Calculations on YPdZn [Pnma, no. 62] with r2SCAN yield an elastic constant (C11) of 130 GPa, an elastic constant (C12) of 87.2 GPa, an elastic constant (C13) of 61.6 GPa, an elastic constant (C22) of 113 GPa, an elastic constant (C23) of 100 GPa and an elastic constant (C33) of 138 GPa.
With r2SCAN, we obtain for K2AlF5·H2O [Cmcm] an elastic constant (C44) of 29.4 GPa, an elastic constant (C55) of 5.1 GPa and an elastic constant (C66) of 5.1 GPa.